r²SCAN with HSE06 band edges run on ZrCa2O4 (Pbam, #55), Zr_Ca defect (remark: further charges may be stable) finished: no-phonon line energy for hole trapping by the defect in charge state +1 = 4.48 eV, E_rel (h⁺ capture at q = +1) = 0.97 eV, mean phonon energy ħω for hole capture at q = +1 = 67 meV, Huang–Rhys factor (lower bound) for hole capture in the +1 charge state = 14.5, ΔEb (classical, nonradiative hole capture, q = +1) = 3.17 eV, photoluminescence peak energy for radiative recombination of a valence-band hole with the defect in charge state +1 = 3.51 eV
r²SCAN+rVV10 run on InMgBr3 (Pnma, #62), (101)-oriented surface, Br termination above In finished: surface energy γ = 0.24 J/m^2
HSE06 run on diamond-cubic germanium (Fd-3m, #227), O_i defect (remark: shallow levels aren't counted) finished: stable charge state for all Fermi levels in the gap = 0 e
r²SCAN with HSE06 band edges run on yttrium thiophosphate (I41/acd, #142), Ce_Y defect, site multiplicity 8, Wyckoff letter b, coordinates 0, 0.25, 0.12 finished: ZPL energy for electron capture by the +1 charge state = 2.28 eV, Franck-Condon shift dFC for capture of an electron by a center of charge +1 = 0.29 eV, average phonon energy ⟨ħω⟩ for electron trapping at a defect of charge +1 = 56 meV, Huang–Rhys factor (lower bound) for electron capture in the +1 charge state = 5.2, classical barrier for electron capture by multiphonon emission at a center of charge +1 = 3.33 eV, peak photon energy emitted if electron capture by the +1 charge state is radiative = 1.98 eV
r²SCAN+rVV10 with HSE06 band edges run on BiSb7Te12 (C2/m, #12), Sn_Bi defect finished: acceptor level (0/-) above Ev = 0.00 eV, acceptor level (0/-) below Ec = 0.48 eV
r²SCAN with HSE06 band edges run on ZnY2S4 (Pnma, #62), Mg_Y defect, Wyck. 4a, frac. coords. 0 0 0 finished: ZPL energy for electron capture by the 0 charge state = 2.91 eV, Franck-Condon shift dFC for capture of an electron by a center of charge 0 = 0.72 eV, average phonon energy ⟨ħω⟩ for electron trapping at a defect of charge 0 = 23 meV, Huang–Rhys factor (lower bound) for electron capture in the 0 charge state = 31.4, classical barrier for electron capture by multiphonon emission at a center of charge 0 = 1.67 eV, peak photon energy emitted if electron capture by the 0 charge state is radiative = 2.19 eV
r²SCAN run on AuCaSi (Imm2, #44), (011)-oriented surface, Ca termination above Si finished: work function φ = 2.83 eV
HSE06 run on calcium magnesium pyrophosphate (P-1, #2), N_O defect, lattice site 2i, frac. coords [0.22, 0.89, 0.02] finished: donor level (+/0) above Ev = 0.84 eV, donor level (+/0) below Ec = 6.38 eV, acceptor level (0/-) above Ev = 2.26 eV, acceptor level (0/-) below Ec = 4.95 eV
r²SCAN with HSE06 band edges run on calcium scandate (Fd-3m, #227), V_O defect (remark: further charges may be stable) finished: emission FWHM at 300 K for hole capture in charge state +1 = 0.60 eV
r²SCAN with HSE06 band edges run on aktashite (Hg3Cu6As4S12), V_S defect, Wyckoff site 9b, x = 0.11, y = 0.34, z = 0.72, growth conditions minimizing the defect formation energy finished: defect formation enthalpy with the Fermi energy at midgap = 0.72 eV
r²SCAN run on CuNaTe (P4/nmm, #129), V_Te⁰ defect, μ_Te at the Te-rich limit finished: defect formation energy (no ionic relaxation) = 3.60 eV, ΔM_tot = 0.0 μ_B
HSE06 run on BiRb3Se3 (P213, #198), (100)-oriented surface, Se termination above Rb, from the bulk band edges finished: valence band maximum below the vacuum level = 4.65 eV
r²SCAN with HSE06 band edges run on Sc3YO6 (Ia-3, #206), F_O defect, in the growth limit that most favours this defect (remark: further charges may be stable) finished: E_f(q = +1, EF = E_VBM) = -4.06 eV
HSE06 run on monoclinic ZrO2 (P21/c), C on O's site next to Nb on Zr's site (remark: C_O–Nb_Zr(+7) may not be converged; C_O(+6) may not be converged) finished: Eb (positive if bound) for (C_O-Nb_Zr)⁷⁺ from C_O⁶⁺ + Nb_Zr⁺ = -0.80 eV
r²SCAN with HSE06 band edges run on Au3SbS3 (R3c, #161), V_Au defect finished: ZPL energy for electron capture by the 0 charge state = 1.59 eV, Franck-Condon shift dFC for capture of an electron by a center of charge 0 = 0.33 eV, average phonon energy ⟨ħω⟩ for electron trapping at a defect of charge 0 = 19 meV, Huang–Rhys factor (lower bound) for electron capture in the 0 charge state = 17.3, classical barrier for electron capture by multiphonon emission at a center of charge 0 = 1.19 eV, peak photon energy emitted if electron capture by the 0 charge state is radiative = 1.25 eV
r²SCAN with HSE06 band edges run on shandite SnInCo3S2, As_S defect, in the growth limit that most favours this defect finished: E_f(q = 0, EF = E_VBM) = 0.89 eV, E_f(q = -1, EF = E_VBM) = 0.89 eV
PBE0 run on m-hafnium dioxide, nearest-neighbor Al_Hf–Cu_i pair finished: Eb (positive if bound) for (Al_Hf-Cu_i)³⁺ from Al_Hf⁰ + Cu_i³⁺ = 1.25 eV, Eb (positive if bound) for (Al_Hf-Cu_i)²⁺ from Al_Hf⁰ + Cu_i²⁺ = 1.62 eV, Eb (positive if bound) for (Al_Hf-Cu_i)⁺ from Al_Hf⁻ + Cu_i²⁺ = 1.56 eV, Eb (positive if bound) for (Al_Hf-Cu_i)⁰ from Al_Hf⁻ + Cu_i⁺ = 1.14 eV, Eb (positive if bound) for (Al_Hf-Cu_i)²⁻ from Al_Hf⁻ + Cu_i⁻ = 0.33 eV
DD-RSH-CAM run on Zn3Te2Se (Cc), Li on Zn's site, site 4a at 0 0.08 0 finished: acceptor level (0/-) above Ev = 0.06 eV, acceptor level (0/-) below Ec = 2.67 eV
r²SCAN+rVV10 with HSE06 band edges run on stibnite (antimony(III) sulfide), S_Sb defect, Wyck. 4c, x/a = 0.03, y/b = 0.25, z/c = 0.17 (remark: further charges may be stable) finished: transition level (+/-) above Ev = 0.58 eV, transition level (+/-) below Ec = 1.25 eV
r²SCAN run on molybdenum(IV) sulfide, interstitial Pd (Pd_i) diffusion, bulk 2H, q = 0 (remark: this method missed its lab check) finished: migration barrier in the (0 0 1) plane = 0.59 eV
HSE06 run on RbDyS2 (R-3m), Zr on Dy's site (remark: further charges may be stable; 4f levels left out) finished: donor level (+/0) above Ev = 2.69 eV, donor level (+/0) below Ec = 0.50 eV
RPA+ on r²SCAN's orbitals run on ZnSe, Mo migration by the interstitial mechanism, zinc-blende, charge +3, unpaired electrons: 3 (remark: this method missed its lab check) finished: barrier to long-range migration in 3D = 1.60 eV
HSE06 run on Cu2BaSe2 (Pnma, #62), Ba_Cu defect, Wyck. 4c, x/a = 0.06, y/b = 0.25, z/c = 0.89 (remark: further charges may be stable) finished: donor level (+/0) above Ev = 1.68 eV, donor level (+/0) below Ec = 0.01 eV
r²SCAN with HSE06 band edges run on LiGaSi2O6 (C2/c), Al on Si's site (remark: The perfect crystal gains by a distortion that a defect or a carrier set off in another calculation, so it is probably unstable at 0 K, and these numbers are for the undistorted form) finished: number of unpaired electrons in the +2 charge state = 1, number of unpaired electrons in the +1 charge state = 0.00, number of unpaired electrons in the 0 charge state = 1, number of unpaired electrons in the -1 charge state = 0.00
r²SCAN run on Mn5Si2 (P41212, #92), (110)-oriented surface, Mn8Si2 termination above Mn finished: isotropic surface stress f (tensile positive) = 0.7 N/m
r²SCAN run on RuSrO4 (I41/a, #88), (112)-oriented surface, O termination above O finished: outward displacement of the outermost O atoms relative to the slab centre = 0.05 Å
r²SCAN+rVV10 run on AlNi5Se2 (I4/mmm, #139) finished: magnetic moment per atom = 0.00 μB per atom
r²SCAN with HSE06 band edges run on GaLa2N3 (C2/c, #15), Zr_La defect, 8f position, fractional coordinates 0.24, 0.21, 0.85, with the compound's decomposition products as reservoirs (remark: further charges may be stable) finished: E_f(q = +1, EF = E_VBM) = -0.13 eV, E_f(q = 0, EF = E_VBM) = 2.34 eV, E_f(q = -1, EF = E_VBM) = 5.27 eV
r²SCAN run on LaY3O6 (Ia-3), (111) surface, ending in 3 O over 6 O, from the bulk band edges finished: EA = 1.20 eV
r²SCAN with HSE06 band edges run on Bi2Ti4O11 (C2/c), Bi vacancy finished: number of unpaired electrons in the +1 charge state = 2, number of unpaired electrons in the -3 charge state = 0.00
HSE06 run on LuNbO4 (P2/c), (010) surface, ending in 2 O over Lu, from the bulk band edges finished: valence band maximum below the vacuum level = 8.60 eV
HSE06 run on ZnSr2AsN (P21/m, #11), (001)-oriented surface, Sr termination above As, from the bulk band edges finished: EA = 1.02 eV